DFT results

Formula  System  Method  Remark  Result
exchange reaction Ti(CH3)Cl3(g) + Al(N(CH3)2)3(g) → Ti(N(CH3)2)(CH3)Cl2(g) + Al(N(CH3)2)2Cl(g)  -  ωB97X-D3(BJ)  -  S(products) − S(reactants) at 298 K and 1 bar 31.8 J/(mol K); ZPE contribution to the enthalpy of reaction 0.6 kJ mol⁻¹
loss of one H atom from adsorbed HCOOH to the Ir(111) surface, leaving HCOO* and H*, at a CH2CHCH2 precoverage of 2.9 per nm²  cell cross-section 1.03 nm^2  optB88-vdW//rev-vdW-DF2  the same calculation in rev-vdW-DF2 missed its lab check on clean surfaces' barriers; any barrier to entering the layer is left out  saddle-point energy with respect to the gaseous reactant -0.55 eV
Cl on O's site in amorphous Ga-Zn oxide (Ga:Zn = 1:1)  at an O site originally bonded to Ga at 1.79 Å, Zn at 1.90 Å, Zn at 1.95 Å  HISS  a learned potential made the glass; not checked against measurements; one site in one model  Fermi level, counted upwards from the conduction band minimum, at which the ion takes two electrons and parts into a neutral O vacancy and a distant ion (charge +1) -0.62 eV
reaction TiCp2* → Ti(Cp)* + (Cp)* on N/Ti-terminated TiN(100)  -  harmonic transition-state theory on rev-vdW-DF2  this method missed its lab check on barriers; the saddle has no imaginary mode on a rigid slab; DFT didn't follow the whole path  log10 of the rate constant of the forward reaction in s⁻¹ at 200 °C 8.1; log10 of the rate constant of the forward reaction in s⁻¹ at 300 °C 9.1; log10 of the rate constant of the forward reaction in s⁻¹ at 400 °C 9.8; log10 of the reverse reaction rate per site in s⁻¹ at unit coverages and 300 °C 10.4
C-type Y2O3  Al–Hf complex (AlY–HfY), charge 0, spin 1/2, on the Y site with 6 O at a mean 2.28 Å and the Y site with 6 O at a mean 2.28 Å, about C1 symmetry, nucleus: Y with 6 O at 2.26 to 2.35 Å, 3.8 Å from the atom with the most spin  HSE06  hardly checked against measurements for such a metal; the orbital term is left out, and may be large; the isotropic part lacks core polarization  smallest-magnitude principal component of A(⁸⁹Y) -17.9 MHz; intermediate-magnitude principal component of A(⁸⁹Y) -18.7 MHz; largest-magnitude principal component of A(⁸⁹Y) -26.1 MHz
SiBr3N(CH3)2* → N(CH3)2* + SiBr3* on the Si-terminated ZrSi2(021) surface (c < a < b)  -  RPBE//rev-vdW-DF2  only an estimate, as no saddle converged; the reactant is unbound in this method, so this means little  intrinsic activation energy of the surface step, from the adsorbed reactant 1.55 eV
N vacancy near the interface of pseudomorphic Al0.5Ga0.5N on GaN(0001)  GaN (000-1) N-face against Al0.5Ga0.5N, interface 2, 6.2 Å into GaN, site bonded to 4 Ga  HSE06  one site in one model; this method missed its lab check  one third of the trace of the 69Ga hyperfine tensor A, atom with the most spin, charge state 0 766.1 MHz
interstitial H atom close to the interface of a-Al2O3 with bixbyite-type In2O3(001)  1.3 Å into the bixbyite In2O3 from interface 2, bonded to 1 O at charge +1, bonded to 1 In at charge -1, Fermi level at the VBM of bixbyite In2O3, against H2 molecules  HISS  one site in one model; not checked against measurements  E^f (q = +1) -3.54 eV